Calculated properties

Task: estimate the r²SCAN on r²SCAN+rVV10 geometries result for a C atom (in CH5O3Si; bonded to 3 H and Si) of the adsorbed product of the step O-SiH2Me* + O3 → O-SiHMe(OOOH)* (earlier: SiH3Me binds at O-H and loses H as H2) on α-cristobalite SiO2(101) with 4.9 single silanols per nm² (coverage 0.61 per nm²) (remark: the product may have lower forms).
Answer: ground-state Bader charge of C -0.83 e, net Bader charge of the core-ionized carbon atom, core-hole charge included -1.41 e and increase in the adsorbate's Bader electron population with the core hole (an overestimate of the charge transfer) 0.08

Task: estimate the r²SCAN on r²SCAN+rVV10 geometries result for a C atom (bonded to 3 H and N; C-N 1.45 Å; one of 4 alike) of intact adsorbed Sn(NMe2)4 on bare Al(111) (coverage 0.91 per nm²) (remark: partly dissociated, with a bond stretched by over 18%; at best metastable, as a reacted form is lower; the hole is probably overscreened in this small cell; a charge-transfer final state, so the main line may lie higher).
Answer: net Bader charge of the core-ionized carbon atom, core-hole charge included -0.74 e and increase in the adsorbate's Bader electron population with the core hole (an overestimate of the charge transfer) 0.58

Task: estimate the r²SCAN on r²SCAN+rVV10 geometries result for a C atom (in C4H10AlO; bonded to 3 H and Al) of the adsorbed product of the step AlMe2(OiPr) → AlMe(OiPr)* + Me* on adsorbate-free Ge(100) with buckled Ge-Ge dimers in a p(2×2) arrangement (surface coverage 0.78 nm⁻²) (remark: the product may have lower forms).
Answer: ground-state Bader charge of C -0.81 e, net Bader charge of the core-ionized carbon atom, core-hole charge included -1.42 e and increase in the adsorbate's Bader electron population with the core hole (an overestimate of the charge transfer) 0.29

Task: estimate the r²SCAN on r²SCAN+rVV10 geometries result for a C atom (bonded to 2 H, C and Ga, and to Al of the surface) of intact adsorbed GaEt3 on amorphous Al2O3 with 7.2 F per nm² (coverage 0.90 per nm²) (remark: one small patch, and a learned potential made the glass; the surface is metastable, as it has a lower form; a bond of the surface opens).
Answer: ground-state Bader charge of C -0.72 e, net Bader charge of the core-ionized carbon atom, core-hole charge included -1.35 e and increase in the adsorbate's Bader electron population with the core hole (an overestimate of the charge transfer) 0.15